First-principles data

* reaction Rh(CH2CHCHCH2)(Cp)* → Rh(CH2CHCHCH2)* + (Cp)* on Rh(211) precovered with 11.2 H per nm², cell cross-section 1.78 nm^2: rev-vdW-DF2 r(Rh···C) of the scissile bond in the transition structure 2.52 Å, abs(ν_imag) at the TS, rigid slab 39 1/cm, net Bader charge on the adsorbate in the activated complex -0.08 e, zero-point energy correction to the forward activation energy -0.04 eV